Computed values

## clean α-Al<sub>2</sub>O<sub>3</sub>(0001) slab, surface Al atom (bonded to 5 O; 0.7 Å below the adsorbate-free surface's top heavy atom) beside reacted AlEt3 (split into C2H5Al (on O) and 2 × C2H5 (on Al)), areal coverage of 0.73 per square nanometer
HSE06 ΔSCF on r²SCAN+rVV10 geometries results
remark: its lab check passed, but had no case like this; other products may be lower
Al 2p3/2 chemical shift referenced to the substrate's own Al 2p3/2 line: 0.01 eV